Calculated properties

Crystal, Space group, Case, Method, Remark, Result
bimolecular gas-phase abstraction step SiH3 + WOCl4 → SiH3Cl + WOCl3, -, -, ωB97X-D3(BJ), -, entropy change of the reaction at 298 K and 1 bar 30.4 J/(mol K); reaction zero-point energy change ΔE_ZPE 7.7 kJ mol⁻¹
polar orthorhombic (Pca21) ZrO2 with Y on 6.25% of the cation sites and Ta on 6.25% of the cation sites, -, "film orientation (001), biaxial strain +2%, alloy model: one Zr28Y2Ta2O64 SQS, domain state: single, tensor axes: 1 = long axis, 3 = P direction from the fluorite reference", r²SCAN, not checked against measurements, "piezoelectric modulus d33,f of a laterally clamped film along the surface normal -8.21 pm/V"
Hf1 O4 Zr1, Pc, "B_i migration, an ordered alloy, path: the lowest for long-range travel along one line, charge -1", r²SCAN, a rival form or path lies close; not checked against measurements, "E_m(ΔV/V_0 = -1.5%, hydrostatic strain) 1.548 eV; E_m(ΔV/V_0 = +1.5%, hydrostatic strain) 1.442 eV; migration barrier E_m (ε_biaxial = -2%, (001) plane) 1.452 eV; migration barrier E_m (ε_biaxial = +2%, (001) plane) 1.555 eV; migration energy at -1% strain under uniaxial stress along [100] 1.442 eV; migration energy at +1% strain under uniaxial stress along [100] 1.550 eV"
(031) twin boundary in m-HfO2, -, -, PBEsol, not checked against measurements; the cut leaves faces that lie above the crystal's plain ones, separation energy 2.41 J/m^2
tetragonal (P42/nmc) Hf0.5Zr0.5O2 with Ce on 9.38% of the cation sites, -, "stress-free, one quasi-random Zr15Hf14Ce3O64 cell", HSE06 on r2SCAN+rVV10 geometries, not checked against measurements, "highest occupied level relative to that of the polar Pca2_1 phase, aligned at the anions -0.19 eV; E_CBM − E_CBM(polar Pca21 phase), aligned at the anions -0.02 eV"
isolated system of one neutral yttrium atom and one neutral platinum atom, -, "lowest electronic state found, unrestricted calculation", scalar-relativistic r2SCAN, -, expectation value of the total spin-squared operator S² at r = 0.35 Å 3.76; expectation value of the total spin-squared operator S² at r = 0.4 Å 3.77; expectation value of the total spin-squared operator S² at r = 0.45 Å 3.76; expectation value of the total spin-squared operator S² at r = 0.5 Å 3.76; expectation value of the total spin-squared operator S² at r = 0.6 Å 3.76; expectation value of the total spin-squared operator S² at r = 0.7 Å 3.75
the reaction CF3* → CF2* + F* on Co(0001), -, -, RPBE//rev-vdW-DF2, not checked against measurements, energy of reaction with all species adsorbed separately -0.46 eV
PF adsorbed on Si-terminated IrSi(011) (axes b < a < c), -, -, rev-vdW-DF2, this method missed its lab check, "formation energy relative to HF(g), PH3(g) and H2(g) -1.57 eV"
gas-phase ion-pair formation e⁻ + SiEt(NMe2) → Si(NMe2)⁺ + C2H5⁻ + e⁻, -, -, CCSD(T)//ωB97X-D3(BJ), not checked against measurements, thermodynamic threshold (T = 0 K) 9.51 eV
zinc blende AlN with Zn on 25% of the cation sites and Si on 25% of the cation sites, -, "stress-free, one quasi-random Al24Zn12Si12N48 cell", r2SCAN+rVV10, not checked against measurements, lattice constant a 4.361 Å
Si, Fd-3m, "Sn on Si's site at the perfect 60° dislocation, Burgers vector 1/2⟨110⟩, line along ⟨110⟩, glide plane (111), core structure: glide set, with a 5/7 ring and its core atoms paired along the line, one defect per 15.4 Å of line", r²SCAN, this method missed its lab check, binding energy to the dislocation (positive = attractive) at a Fermi level 0.21 eV above the VBM 0.81 eV; binding energy to the dislocation (positive = attractive) at a Fermi level 0.34 eV above the VBM 0.81 eV
Al1 C1 Ti2, P6_3/mmc, Cu_i migration, optB86b-vdW on r2SCAN geometries, not checked against measurements, "activation energy for migration within the (001) plane 0.60 eV; upper bound on the migration barrier for three-dimensional diffusion 6.54 eV; transition-state solution energy of Cu, highest saddle, vs. elemental bulk Cu 0.89 eV"
4H-SiC, -, "rhodium-for-silicon substitution (RhSi), at the h site of Si, total magnetic moment 2 μ_B for q = -1 and 3 μ_B for q = -2", HSE06, -, (2−/−) charge transition level above the VBM 2.65 eV; (2−/−) charge transition level below the CBM 0.49 eV
Cl/Cu(111) at a coverage of 6.1 atoms/nm², -, "recoil ejection of Cl from the surface, outward normal impulse on an outermost chlorine atom bound to the surface via 3 copper neighbors, recoil energy 3.812 eV, one trajectory in a 0.66 nm² simulation cell at 0 K", r2SCAN molecular dynamics, -, m(Cl) within the atomic spheres at t = 13.27 fs 0.00 μ_B; m(Cl) within the atomic spheres at t = 24.9 fs 0.00 μ_B; m(Cl) within the atomic spheres at t = 41.75 fs 0.00 μ_B; m(Cl) within the atomic spheres at t = 63.04 fs 0.00 μ_B; m(Cl) within the atomic spheres at t = 84.55 fs 0.35 μ_B
Si–N bond-breaking reaction between HF and Si(NH2)3-NHSi(OH)3 (silicon nitride in the cluster approximation) under aqueous conditions, -, "with 3 extra explicit water molecules and 1 M etchant, via an associative route", ωB97M-V/SMD//B3LYP-D4, "this method missed its lab check; probably overstates the barrier, as another protonated group would leave first; ωB97M-V's Si-N barriers are far below those from measured etch rates", Gibbs free energy barrier at 25 °C (largest rise from the reactants or any preceding minimum) 41.4 kJ mol⁻¹; log10(k_Eyring/s⁻¹) per bond at 25 °C with 1 mol/L etchant 5.5
a single Ru adatom on bare InAs(110), -, -, rev-vdW-DF2, "the same calculation in r2SCAN+rVV10 missed its lab check on barriers; the adatom is metastable, as it's lower once it enters or rearranges the surface; it may sink or react before it hops; functionals disagree on its spin", hopping diffusion barrier E_hop along the lowest-barrier direction 0.982 eV